potassium hexachloromolybdate(III) in P21/c
functional: GGA-PBE
volume: 30.1 Å³ per atom

NaAgFe2Se4 in Cm
functional: r²SCAN+rVV10
net magnetic moment: 0.00 μB per atom

B1 C4 Co1 N4 in C2/c
functional: GGA-PBEsol
formation energy: 0.15 eV per atom

Ge1 O4 Re1 in C2/m
functional: r²SCAN
formation energy: -1.67 eV per atom

Cl12 Fe3 Rb4 in I4/mmm
functional: HSE
formation energy: -1.59 eV per atom

Mn1 O4 Zn3 in Pmc21
functional: r²SCAN+U+rVV10
volume: 12.1 Å³ per atom

La1 Pt4 Si1 in P6/mmm
functional: r²SCAN
net magnetic moment: 0.00 μB per atom

LiClO3 in P1
functional: G0W0@r²SCAN
calculated excess of the least direct gap over the band gap by G0W0, before the exciton: 0.17 eV

As1 Cs2 K1 in F-43m
functional: r²SCAN+rVV10
volume: 38.2 Å³ per atom

Na2FeF4 in Pbam
functional: r²SCAN
remark: the magnetic order is undecided
net magnetic moment: 0.57 μB per atom

MgAl2B6 in P6/mmm, no spin
functional: GGA-PBE
volume: 8.8 Å³ per atom

Ge1 O6 Si2 in P43212
functional: r²SCAN
volume: 14.3 Å³ per atom